{"compound": "ZrHf2Nb2N5", "space_group": "Imm2", "method": "PBE", "lattice constant a [Å]": 3.189, "lattice constant b [Å]": 4.509, "lattice constant c [Å]": 15.93, "density [g/cm³]": 10.21, "mean distance to the nearest neighbour [Å]": 2.233, "mean distance from Nb to its 6 nearest neighbours [Å]": 2.250}
{"compound": "Hf5ZrTiN7", "space_group": "Cm", "method": "PBE", "density of states within about 0.4 eV of the Fermi level [states/eV per atom]": 0.333}